Calculations on orthorhombic Zr<sub>3</sub>Cu<sub>5</sub>Al<sub>6</sub> (Pmmn) with r²SCAN yield an average volume of zirconium atoms by Bader partitioning of 15.4 Å³, an average volume of copper atoms by Bader partitioning of 21.1 Å³ and an average volume of aluminum atoms by Bader partitioning of 10.9 Å³.
Calculations on orthorhombic Zr<sub>3</sub>Mn<sub>4</sub>Ge<sub>4</sub> (Immm) with r²SCAN yield a Zr 4d orbital occupancy per atom of 3.2, a zirconium 4d band centre (filled states only, Fermi level at zero) of -2.33 eV, a Mn 3d orbital occupancy per atom of 5.7, a manganese 3d band centre (filled states only, Fermi level at zero) of -2.92 eV, a Ge 4s orbital occupancy per atom of 1.4 and a germanium 4s band centre (filled states only, Fermi level at zero) of -9.56 eV.
Calculations on rhombohedral Tl<sub>3</sub>MnIn<sub>3</sub>Cl<sub>8</sub> (R-3m) with r²SCAN+U+rVV10 yield a magnetic moment at the Mn site of 4.52 Bohr magnetons.
Calculations on monoclinic YSc<sub>2</sub>Ag<sub>6</sub> (C2/m) with r²SCAN yield an electric field gradient V<sub>zz</sub> at Y of -2.76 ×10²¹ V/m², an EFG asymmetry parameter η at the Y site of 0.22, an electric field gradient V<sub>zz</sub> at Sc of 0.64 ×10²¹ V/m², an EFG asymmetry parameter η at the Sc site of 0.34, a Sc NQCC (absolute value) of 3.41 MHz and a position of the highest-frequency peak in the scandium NQR spectrum of 0.721 MHz.
With r²SCAN, we obtain for zinc monoxide (ZnO) a Pugh ratio (K/G) of 3.57, a longitudinal elastic wave velocity (v<sub>l</sub>) of 6.00 km/s, a transverse elastic wave velocity v<sub>t</sub> of 2.71 km/s, a mean sound velocity v<sub>m</sub> of 3.06 km/s, a Θ<sub>D</sub> of 400 K and a minimal lattice thermal conductivity (k<sub>min</sub>) of 1.2 W/(m K). As measured, it has a longitudinal speed of sound of 6.33 km/s, a transverse speed of sound of 2.95 km/s (zincite) and a Debye temperature of 416 K.
With r²SCAN, we obtain for monoclinic Ba<sub>2</sub>Zn(BO<sub>3</sub>)<sub>2</sub> (C2/m) a calculated bandgap energy of 4.5 eV.
Calculations on tetragonal NbW<sub>7</sub> (P4/mmm) with r²SCAN yield a C<sub>11</sub> of 488 GPa, a C<sub>12</sub> of 223 GPa, a C<sub>13</sub> of 191 GPa, a C<sub>33</sub> of 520 GPa, a C<sub>44</sub> of 133 GPa and a C<sub>66</sub> of 168 GPa.
Calculations on triclinic C<sub>14</sub>H<sub>22</sub>Cl<sub>4</sub>N<sub>4</sub> (P-1) with r²SCAN+rVV10 yield a C 2p orbital occupancy per atom of 2.8, a centroid of the occupied C 2p PDOS (E<sub>VBM</sub> = 0) of -5.14 eV, a H 1s orbital occupancy per atom of 0.6, a centroid of the occupied H 1s PDOS (E<sub>VBM</sub> = 0) of -5.79 eV, a N 2p orbital occupancy per atom of 3.4 and a centroid of the occupied N 2p PDOS (E<sub>VBM</sub> = 0) of -6.76 eV.
Calculations on KCuBr2F (P21/m) with r²SCAN+U+rVV10 yield an AFM ordering temperature (T<sub>N</sub>) of 24 K, a mean-field ordering temperature of 42 K, a θ<sub>CW</sub> of 23 K, an energy width of the spin-wave spectrum of 34 meV, a maximum spin-wave velocity of 5.5 km/s and a smallest spin wave velocity of 1.3 km/s.
Calculations on Li2AlBS4 (I-4) with r²SCAN yield a m<sub>h</sub>* (ab plane) of 1.2 mₑ and a c-axis hole effective mass of 0.91 mₑ.
With r²SCAN, we obtain for hexagonal YV<sub>6</sub>Sn<sub>2</sub>Ge<sub>4</sub> (P6/mmm) a DOS at the Fermi level of 0.26 per eV per atom.
With r²SCAN, we obtain for hexagonal Ni<sub>2</sub>Si<sub>3</sub> (P6<sub>3</sub>/mmc) a ρλ figure of merit along the worst transport axis of 16.0 ×10⁻¹⁶ Ω m².